crystal, symmetry, functional, hole eff. mass (ab plane) [m0], hole effective mass along the c axis [m0]
trigonal InHfNbO₆, "P3̄1c, trigonal", r2SCAN, 7.7, 1.2